Calculated properties

Task: estimate the transition-state theory on rev-vdW-DF2 result for a single Pt adatom on TiN(111), with a full layer of NH in the places of the next N (remark: the same calculation in r2SCAN+rVV10 missed its lab check on barriers; the adatom is metastable, as it's lower once it enters or rearranges the surface; it has partly or wholly broken a bond of the surface; an idealized termination; the prefactor is assumed, and may be tenfold off; only a scale, as the barrier is under 3 kT).
Answer: hopping rate per path in the easiest direction at 400 °C 1.1e+12 s⁻¹